Computed values

interstitial O atom near the interface of a SiO2 layer on Si(001), 0.4 Å into the Si from interface 1, bonded to 2 Si at charge +2, bonded to 2 Si at charge -2
functional: TASK
remark: one site in one model; one charge is only metastable; includes a wider rearrangement of the stack; its rebonding leaves an atom further out short of a bond; the defect moves or rebonds away from this site; the same calculation in HSE06 missed its lab check
E(0/-1) − E_V, with E_V of Si: 3.13 eV
E(0/-2) − E_V, with E_V of Si: 2.15 eV